{"compound": "Co9B2Ge4", "space_group": "I-42m", "system": "neutral point defect H_i, 30-atom supercell, referenced to the pure elements", "method": "r2SCAN", "defect formation energy [eV]": 0.14}
{"compound": "Cd3Zn2S4Te", "space_group": "Imm2", "system": "neutral Te-on-Zn antisite (next to 4 S), 30-atom cell, from the pure elements", "method": "LDA", "remark": "doubtful: it includes the strain energy of another functional's geometry", "defect formation energy [eV]": 2.61}
{"compound": "PtAgBi2O6", "space_group": "R3", "system": "neutral Ag-on-Bi antisite (site 2 of 2), 30-atom cell, from the pure elements", "method": "SevenNet-l3i5 (machine-learned potential)", "defect formation energy [eV]": 3.20}
{"compound": "SnGe14C", "space_group": "P3m1", "system": "neutral C interstitial, 48-atom cell, from the pure elements", "method": "PBEsol", "defect formation energy [eV]": 0.08}